Q: What does rev-vdW-DF2 give for the reaction Ta(N(CH3)2)2* → Ta(N(CH3)2)* + N(CH3)2* on Al-terminated Al3Ta(110) precovered with 17.2 Al per nm² (surface cell area 1.4 nm²) (remark: a lower path, on which other bonds change too, may exist)?
A: The stretched Ta-N bond length in the TS geometry (bond breaking) is 3.27 Å, the ν‡ (magnitude of the imaginary frequency, fixed slab) is 34 cm^-1, the q_ads(TS), net Bader charge is -0.95 e and the ZPE correction to Ea,fwd is -0.04 eV.